r2SCAN+SOC predicts that substitutional Mg on the Bi site (MgBi) in AuBiPdPt (F-43m) (sublattice concentration 1/8) has a D(E) averaged from about 0.4 eV below to about 0.4 eV above EF of 0.427 states/eV per atom. DFT-HSE06 predicts that substitutional Ga on the B site (GaB) in B4BaPt4 (I4/m) (sublattice concentration 1/12) has a D(E) averaged from about 0.4 eV below to about 0.4 eV above EF of 0.197 states/eV per atom. vdW-DF2 predicts that substitutional Pd on the Pt site (PdPt) (next to 8 Pt, 2 Sb and 2 Zn) in Pt6SbZn (P4/mmm) (sublattice concentration 1/24) has a D(E) averaged from about 0.4 eV below to about 0.4 eV above EF of 0.631 states/eV per atom. DFT-PBEsol gives an atomically thin sheet of HfS6TaZr a D(E) averaged from about 0.4 eV below to about 0.4 eV above EF of 0.363 states/eV per atom. OFR2 predicts that Ni3Pd5 (P4/mmm) has a D(E) averaged from about 0.4 eV below to about 0.4 eV above EF of 1.297 states/eV per atom, a near-EF spin polarization of -56.61 % and a largest atomic spin magnetic moment of 0.926 Bohr magnetons. optPBE-vdW gives substitutional As on the Ge site (AsGe) in GePdPt (P6_3mc) (sublattice concentration 1/12) a D(E) averaged from about 0.4 eV below to about 0.4 eV above EF of 0.354 states/eV per atom. TM gives YSi2 (P6/mmm) a D(E) averaged from about 0.4 eV below to about 0.4 eV above EF of 0.526 states/eV per atom. DFT (LDA) gives Ga2Ti5Zn (C2/m) a D(E) averaged from about 0.4 eV below to about 0.4 eV above EF of 0.989 states/eV per atom. SOGGA predicts that Ni4Si3Ti (Cmm2) has a D(E) averaged from about 0.4 eV below to about 0.4 eV above EF of 0.501 states/eV per atom. vdW-DF2 gives Al6BC2In3 (C2/m) a D(E) averaged from about 0.4 eV below to about 0.4 eV above EF of 0.268 states/eV per atom. HISS gives substitutional As on the Si site (AsSi) in RuSiTi (Pnma) (sublattice concentration 1/8) a D(E) averaged from about 0.4 eV below to about 0.4 eV above EF of 0.254 states/eV per atom. MS-B86bl gives Ga2LaPdRh (I-4m2) a D(E) averaged from about 0.4 eV below to about 0.4 eV above EF of 0.583 states/eV per atom.